DFT results

crystal	symmetry	measured	theory	result
tetragonal NaO4Re	I41/amd, No. 141	NaO4Re (I41/a): formation enthalpy -1043.5 kJ/mol	optB86b-vdW	formation energy -1.9 eV/atom
rhombohedral MgNiS2	R-3m, No. 166	-	r²SCAN+rVV10	formation energy -1.0 eV/atom
monoclinic O4PdS	C2/c, No. 15	-	r²SCAN+U	V/N 14 Å³ per atom
tetragonal AsSbU	P4/nmm, No. 129	density 9.9 g/cm³ (Cu2Sb type, X-ray density, X-ray diffraction)	DFT-r2SCAN	crystal density 9.68 g/cm3; E_hull (compound itself excluded from the hull) 23 meV atom⁻¹; cohesive energy 4.40 eV/atom; N(EF) 0.29 per eV per atom
CsAlTe2	I4/mcm	-	DFT-HSE06	theoretical Eg^dir 2.96 eV
cubic F6K2LiV	Fm-3m, No. 225	-	r²SCAN+U	V/N 13 Å³ per atom
tetragonal SiTaV2	P42/mmc, No. 131	-	DFT-r2SCAN	crystal density 9.06 g/cm3; cohesive energy 5.86 eV/atom; N(EF) 1.10 per eV per atom
FeSbO3	C2/c	-	DFT-r2SCAN	formation energy -1.5 eV/atom